With RPBE ΔSCF on r²SCAN+rVV10 geometries, we obtain for a surface W atom (bonded to 10 W, and to F of the adsorbate; level with the adsorbate-free surface's top heavy atom; one of 4 alike) beside reacted NF3 (split into N (on W) and 3 × F (on W)) on clean W(110) (0.88 nm⁻² coverage) (remark: its lab check passed, but had no case like this; other products may be lower) a core-level W 4f7/2 binding energy (from the Fermi level, calibrated to one measured line) of 31.38 eV and a core-level W 4f7/2 binding-energy shift (relative to the substrate's own line) of -0.01 eV.